Compound & Symmetry & Case & Functional & Volume [Å³/atom] \\
\hline
SrPd2As2 & I4/mmm & - & PBE & 20.5 \\
tetragonal In₂GaAlN₄ & I4̄, tetragonal & ε_biax = +1.5% in the (001) plane & PBEsol & 13.1 \\
monoclinic Al₅InGa₂Sb₂As₆ & Pm, monoclinic & +1% uniaxial strain parallel to [010] & PBEsol & 25.1 \\
tetragonal Cu₂In₅ & I4/mmm, tetragonal & at 8 GPa & r²SCAN & 18.9 \\